{"formula": "AgAl3 (010) surface", "sg": "R-3m", "case": "film 5.8 angstroms in thickness", "xc": "DFT (r2SCAN)", "density of states within about 0.2 eV of the Fermi level [states/eV per atom]": 0.373}
{"formula": "Pb2SSe", "sg": "R-3m", "case": "neutral Pb-on-Se antisite defect (Pb_Se), 28-atom simulation cell", "xc": "DFT-PBEsol", "mean outward shift of the defect site's first shell of neighbours [Å]": 0.035, "largest shift of a host atom [Å]": 0.090}
{"formula": "BiSb3Se3Te3", "sg": "Cm", "case": "two-dimensional crystal, layer count 2", "xc": "LAK", "remark": "doubtful", "ionization potential [eV]": 4.52}
{"formula": "aluminum orthotantalate", "sg": "C2/m", "case": "N atom occupying an O lattice site (N_O) (site 1 of 4), 1 in every 24 substituted", "xc": "DFT-PBEsol", "net spin moment of the cell [μB]": 1, "largest spin moment on one atom [μB]": 0.528}
{"formula": "CoAg", "sg": "P-6m2", "case": "(11-20) surface, 5.3 Å film", "xc": "MACE-MPA-0 (machine-learned potential)", "surface energy [J/m²]": 0.93}
{"formula": "GeGaSbTe4", "case": "Sn atom occupying a Ge lattice site (Sn_Ge) in a sheet, 1 in every 4 substituted", "xc": "DFT-PBEsol", "lattice constant a [Å]": 4.107, "height between the outermost atoms [Å]": 10.60, "mean distance from the doped site to its 3 nearest neighbours [Å]": 2.900, "change in area per atom [%]": 0.891}
{"formula": "Ga2TeSe", "sg": "P-6m2", "case": "P atom occupying a Te lattice site (P_Te), 1 in every 8 substituted", "xc": "PBE+D3(BJ)", "substitution energy [eV]": 0.72}
{"formula": "silicon(IV) sulfide (001) surface", "sg": "Pa-3", "case": "film 8.5 angstroms in thickness", "xc": "hybrid DFT (HSE06)", "remark": "doubtful: the cells may differ in a second way, such as a distortion that only some of them made, so their differences needn't come from the stated change", "ionization potential [eV]": 5.68}
{"formula": "tetragonal WSi2", "sg": "I4/mmm", "case": "(001) surface, 7.8 Å film", "xc": "DFT-PBEsol", "work function [eV]": 4.53, "expt.": "WSi2 (I4/mmm): work function = 4.7 eV (approximate mid-value of reported values)"}
{"formula": "Sb2Se2Te", "sg": "R-3m", "case": "sheet, 2 layers", "xc": "r²SCAN+D4", "cleavage energy [J/m²]": 0.27}
{"formula": "CaSrO4 (100) surface", "sg": "I422", "case": "film 7.3 angstroms in thickness", "xc": "PBE0@PBE", "calculated smallest direct gap [eV]": 4.648}
{"formula": "WCu5", "sg": "P6322", "case": "(10-10) surface, 3.9 Å film", "xc": "DFT-PBE", "density of states within about 0.2 eV of the Fermi level [states/eV per atom]": 0.519}
{"formula": "Sn2GeSi9", "sg": "P31m", "case": "neutral Ge self-interstitial (Ge_i), pure-element reservoirs, 36-atom supercell", "xc": "DFT-PBEsol", "remark": "doubtful", "formation energy [eV]": 2.17}
{"formula": "LiBiI4", "sg": "Imma", "xc": "DFT-PBEsol", "formation energy [eV per atom]": -1.04}
{"formula": "In2SeS", "sg": "P3m1", "case": "two-dimensional crystal, layer count 4", "xc": "HSE06@PBE", "remark": "doubtful", "ionization potential [eV]": 6.29}
{"formula": "PbZnSSe (11-20) surface", "sg": "P3m1", "case": "film 5.9 angstroms in thickness", "xc": "DFT-PBEsol", "remark": "doubtful: it includes the strain energy of another functional's geometry", "surface energy [J/m²]": 0.36}
{"formula": "zincblende aluminum monophosphide", "case": "neutral Al-on-P antisite defect (Al_P), 54-atom simulation cell", "xc": "DFT-PBE", "net spin moment of the cell [μB]": 2, "largest spin moment on one atom [μB]": 0.265}
{"formula": "Ti4V3MoN4", "sg": "Pmm2", "xc": "LAK", "density of states within about 0.4 eV of the Fermi level [states/eV per atom]": 0.602}
{"formula": "Rb2Cs2Se3S3 (010) surface", "sg": "Cm", "case": "film 11.9 angstroms in thickness", "xc": "DFT-PBE", "electron affinity [eV]": 3.35}
{"formula": "Na2PdC2 (11-20) surface", "sg": "P-3m1", "case": "film 6.7 angstroms in thickness", "xc": "HSE06@PBE", "electron affinity [eV]": 3.27}
{"formula": "fcc elemental rhodium (111) surface", "case": "film 4.4 angstroms in thickness", "xc": "rev-vdW-DF2", "remark": "doubtful", "density of states within about 0.2 eV of the Fermi level [states/eV per atom]": 1.897}
{"formula": "Ag3In2BiO6", "sg": "C2/m", "xc": "DFT-PBE", "remark": "doubtful", "hole mass (harmonic mean over directions) [m_e]": 1.662}
{"formula": "indium(II) selenide", "case": "Ge atom occupying an In lattice site (Ge_In) in a sheet, 1 in every 24 substituted", "xc": "DFT-PBE", "remark": "doubtful", "net spin moment of the cell [μB]": 0.500, "largest spin moment on one atom [μB]": 0.095}
{"formula": "Hg3SeTe2", "sg": "I-4m2", "case": "I atom occupying a Se lattice site (I_Se), 1 in every 5 substituted", "xc": "DFT (r2SCAN)", "remark": "doubtful", "substitution energy [eV]": -0.06}